Computed values

crystal  symmetry  case  method  remark  smallest-magnitude principal value of the ⁸⁷Sr hyperfine tensor [MHz]  ⁸⁷Sr principal hyperfine coupling constant of intermediate magnitude [MHz]  ⁸⁷Sr hyperfine principal component A_zz (largest in magnitude) [MHz]
tetragonal SrTiO3  I4/mcm, #140  Ag atom occupying a Ti lattice site, charge 0, spin 1/2, about C1 symmetry, nucleus: Sr with 12 O at 2.57 to 2.95 Å, 3.39 Å from the atom with the most spin, mean of 2 alike  HSE06  this charge is never the stable one; some of the distortion may be the host's own; the isotropic part lacks core polarization  0.76  0.80  0.82